DFT results

## the gas-phase dissociative ionization e⁻ + Mo(MeCp)(CO)(NO) → Mo(CO)(NO) + MeCp⁺ + 2 e⁻
r²SCAN-D4//ωB97X-D3(BJ) results
remark: not checked against measurements; the double hybrid and the other functionals disagree; a ground state's spin is unsure
thermochemical threshold energy at 0 K: 12.12 eV

## the gas-phase ion-pair formation e⁻ + BBr3(PMe3) → BBr3⁻ + PMe3⁺ + e⁻
B2GP-PLYP-D3(BJ)//ωB97X-D3(BJ) results
remark: not checked against measurements
thermochemical threshold energy at 0 K: 8.45 eV

## Ru(dmbd)(CO)3 adsorbed on Ru(0001) precovered with 10.1 H per nm², 1.59 nm² cell, dmbd: 2,3-dimethylbutadiene
optB88-vdW//rev-vdW-DF2 results
remark: the same calculation in rev-vdW-DF2 missed its lab check on clean surfaces; a ligand is bound by another atom than usual; an adsorbed state may be short-lived; the search may have missed a lower arrangement of the layer
change in adsorption energy from the clean surface (positive if weaker): 0.59 eV

## loss of a C atom from COH* to the Si-terminated Mo₃Si(110) surface, leaving OH* + C*
rev-vdW-DF2 results
remark: this method missed its lab check
activation barrier from the adsorbed reactant: 0.80 eV

## AlBrCl₃(a) → AlBrCl₂(a) + Cl(a) on the Al-terminated (110) face of Al₃Ta
RPBE//rev-vdW-DF2 results
activation barrier from the adsorbed reactant: 0.01 eV

## hydroxylated α-Al2O3(0001), with 15.3 bridging OH per nm², band of the antisymmetric C-H stretch of CH3 bonded to N (the lower in wavenumber of 2 such; 2 modes per cell) at the reacting site after the step O-H* + SiMe2(NMe2)2 → O-SiMe2(NMe2)* + HNMe2, 1.4 nm² cell
PBEsol results
remark: such values missed their lab check in r2SCAN+rVV10; the product may have lower forms
harmonic wavenumber (intensity-weighted mean): 2931 cm-1

## Cu (Fm3̄m), cleavage fracture on a (111) plane decorated with Be_Cu substitutional defects, 4.52 Be per nm² or 1 per 4 primitive cells of the plane, neutral cell, cut between atomic planes 2.06 Å apart
r²SCAN+rVV10 on r²SCAN geometries results
remark: the same calculation in r2SCAN missed its lab check
change in the relaxed work of separation per Be atom (its segregation energy from the crystal to the new surface, negative if it embrittles): 0.06 eV
relative change in the relaxed work of separation (from the pure crystal's): 1.1 %

## 6-layer stack of InSe in AbbA BccB AbbA BccB AbbA BccB stacking, sites lettered from the bottom, anions in capitals
optB86b-vdW results
remark: not checked against measurements
valence band maximum relative to the vacuum above: -5.532 eV
conduction band minimum relative to the vacuum above: -4.990 eV

## H-covered Ge(110) with one adatom bound to each topmost Ge, etch step (*Ge)(*GeH)2GeH + HCl(g) → (*Ge)(*GeH)2GeCl + H2(g) (HCl replacing H), 1.36 nm² cell
r²SCAN+rVV10 results
remark: not checked against measurements; a state may be no true minimum
reaction energy (from the separated reactants to the adsorbed products, before desorption): -0.75 eV
desorption energy of the gaseous product: 0.02 eV

## InGaZnO₄ (amorphous, low density, 5.53 g/cm³), Ga atom (bonded to 4 O; 3.92 Å from the defect) at an O vacancy (charge 0; the missing O was bonded to 1 Ga and 3 Zn; nearest metals Zn at 1.7 Å, Ga at 1.8 Å, Zn at 2.2 Å, Zn at 3.3 Å and Zn at 3.5 Å)
r²SCAN results
remark: such values missed their lab check; a learned potential made the glass
quadrupole coupling C_Q of ⁷¹Ga: 21.7 MHz
field-gradient asymmetry η: 0.06

## zinc blende AlAs, Sb_Al center, charge +2, no free-carrier scattering, 1e20 defects/cm³
HSE06 (partly with r²SCAN force constants) + T-matrix and Boltzmann transport results
remark: the same calculation in r2SCAN missed its lab check on dopants that give free carriers; from a small supercell, whose images affect the defect strongly
lattice thermal conductivity at 300 K (with only the defect's mass change): 41.1 W/(m K)

## Nb₇As₄ (C2/m), r2SCAN structure, axes b < c < a
HSE06 + Boltzmann transport with a constant relaxation time results
remark: the same calculation in r2SCAN missed its lab check on Hall coefficients for a constant mean free path; a component's sign depends on the scattering that is assumed
ordinary weak-field Hall coefficient at 295 K (negative if electron-like) (averaged over directions): -2.83 ×10⁻¹⁰ m³/C